| crystal | space group | functional | lowest optical phonon at the zone centre (negative if imaginary) [cm⁻¹] | mean electronic relative permittivity | long-wavelength refractive index (mean over directions) |
|---|---|---|---|---|---|
| VInO4 | I41/a | PBEsol | 128.7 | 5.956 | 2.441 |